DFT results

crystal  symmetry  system  theory  remark  result
Cu₃NiRuCo₂  Amm2, No. 38  -  r²SCAN  doubtful  ΔHf 0.13 eV/atom
Pt₂MnZr  I4/mmm, No. 139  neutral Zr vacancy, 32-atom simulation cell, with respect to the elemental phases  r²SCAN  -  energy of formation 2.83 eV
(001)-oriented Ga₁₂Mn surface  Im3̄, No. 204  film thickness 3.7 Å  GGA-PBEsol  -  ⟨dNN⟩ 2.670 Å; film thickness (nucleus to nucleus) 2.850 Å; smallest interatomic separation 2.633 Å
scheelite-type CaMoO4  I41/a  (101) surface, 4.7 Å film  vdW-DF2  -  ionization energy 7.60 eV
Sr2IrNiO6  I4/m  (100) surface, 5.5 Å film  HSE  -  largest local magnetic moment (spin contribution) 1.367 μ_B
Ni2AgCuIn2  P3m1  (11-20) surface, 6.5 Å film  LDA  -  density of states N(E) averaged over approximately EF ± 0.2 eV 0.583 states/eV per atom
Ga2AlAsSe3  Cm  Sn substituting for Al, 1 in 6  GGA-PBEsol  doubtful  substitution energy 1.77 eV
FeNi2  Cmcm  -  EAM (force field)  without LO-TO splitting  maximum zone-center phonon frequency (no LO-TO splitting) 449 1/cm
LaK₂O₆I  Fm3̄m, No. 225  neutral I self-interstitial, 40-atom simulation cell, with respect to the elemental phases  N12  -  energy of formation 6.04 eV
K2ScTlCl6  R3  Ba substituting for K (site 1 of 2), 1 in 8  r²SCAN  -  calculated largest Eg near the Fermi energy 3.885 eV; calculated HOMO-LUMO gap 0.000 eV
In₂TlRbICl₃  Pm, No. 6  -  GGA-PBEsol  doubtful: the cell and its end members may not have kept one structure  mixing energy relative to RbTlIn₂I₄ and RbTlIn₂Cl₄ in the P2/m structure 18.62 meV per atom
(100)-oriented AlIn₂N₃ surface  I4̄m2, No. 119  film thickness 5.1 Å  GGA-PBEsol  -  ionization energy 5.14 eV
AlCr₃Mn₂Se₈  R3̄m, No. 166  neutral Mn antisite on the Cr site, 28-site supercell  r²SCAN  -  mean radial displacement of the defect's first coordination shell (positive outward) 0.042 Å; max. displacement of host atoms 0.069 Å
Ba3In4Ge2  C2/m  neutral In interstitial, 27-atom cell, from the pure elements  GGA-PBEsol  -  energy of formation 0.96 eV
In6GaBi  P4/mmm  Pb substituting for In (next to 4 Ga and 8 In), 1 in 24  r²SCAN  doubtful  substitution energy 0.19 eV
Sc₅CSe₄  I4/m, No. 87  neutral C self-interstitial, 30-site supercell  HSE12s  -  density of states N(E) averaged over approximately EF ± 0.4 eV 0.340 states/eV per atom
CoReSi  P6̄2m, No. 189  -  SCAN+rVV10  -  density of states N(E) averaged over approximately EF ± 0.4 eV 0.697 states/eV per atom
Al₄Ga₃BN₈  Cm, No. 8  neutral B self-interstitial, 48-atom simulation cell, with respect to the elemental phases  LDA  doubtful: it includes the strain energy of another functional's geometry  energy of formation 3.63 eV
CaSrS₂O₈  P3̄m1, No. 164  F-for-O substitution (1-fold site), substitution level 1/24  HSE  -  substitution energy 1.59 eV
Ti₃Zn₂O₈  C2/m, No. 12  Cd-for-Zn substitution, substitution level 1/4  PET-OMat-S (machine-learned potential)  -  substitution energy 0.78 eV
ZrF₄  I4₁/amd, No. 141  Sb-for-Zr substitution, substitution level 1/8  PET-OMat-S (machine-learned potential)  -  substitution energy 8.23 eV
Ga4N2PAs  Pm  Mg substituting for Ga (site 1 of 4), 1 in 16  r²SCAN  -  substitution energy 0.20 eV
(001)-oriented Sn₂IrEu surface  Cmcm, No. 63  film thickness 11.2 Å  r²SCAN  -  density of states N(E) averaged over approximately EF ± 0.2 eV 0.898 states/eV per atom; spin polarization P close to the Fermi level 44.67 %; largest local magnetic moment (spin contribution) 6.857 μ_B
Al8P7As  Pm  neutral As interstitial, 32-atom cell, from the pure elements  PET-OMAD-S (machine-learned potential)  -  energy of formation 3.45 eV
L12 Ir₃Nb  -  -  r²SCAN  -  ΔHf -0.67 eV/atom
(100)-oriented ordered Ba₀.₅Sr₀.₅Au₂ surface  Immm, No. 71  film thickness 9.5 Å  GGA-PBEsol  -  surface energy 0.80 J m-2
(100)-oriented Nb₄HfN₅ surface  I4/m, No. 87  film thickness 3.5 Å  r2SCAN+SOC  -  density of states N(E) averaged over approximately EF ± 0.2 eV 0.318 states/eV per atom
B20 RuSi  -  Mo-for-Si substitution, substitution level 1/16  MACE-MPA-0 (machine-learned potential)  -  substitution energy 1.93 eV
Ba2AgAuAs2  P-6m2  -  GGA-PBEsol  -  lowest optical phonon frequency at Γ (imaginary shown as negative) 57.75 1/cm
ZnPd₂LaMg  I4̄m2, No. 119  -  r²SCAN  -  density of states N(E) averaged over approximately EF ± 0.4 eV 0.473 states/eV per atom
AlW₅N₆  P3m1, No. 156  neutral Al vacancy, 48-site supercell  GAM  -  density of states N(E) averaged over approximately EF ± 0.4 eV 0.555 states/eV per atom
Sr₆Se₂Te₃S  Cm, No. 8  -  PET-OMAD-S (machine-learned potential)  -  bulk modulus K 39 GPa